DFT (r2SCAN) predicts that ReAlSi in I4mm has a magnetization M of 0.0 Bohr magnetons per atom. DFT (r2SCAN) gives Hf4Rh7Si6 in Im-3m an E_form of -1.0 eV per atom. r2SCAN+U+rVV10 predicts that orthorhombic manganese(III) hydroxide in P212121, no. 19 has a magnetization M of 0.6 Bohr magnetons per atom. r2SCAN+U gives tetragonal CaScMoO4 in P4122, no. 91 a cell volume per atom of 13 Å3/atom.